Computed values

monoclinic Na₄Mg₄Sb₃P (No. 8) was studied in BLYP (remark: doubtful: it includes the strain energy of another functional's geometry), where its ΔE_mix vs. P63mc NaMgP and P63mc NaMgSb equals 21.70 meV/atom.
monoclinic Na₄Mg₄SbP₃ (No. 8) was studied in BLYP (remark: doubtful: it includes the strain energy of another functional's geometry), where its ΔE_mix vs. P63mc NaMgP and P63mc NaMgSb equals 22.26 meV/atom.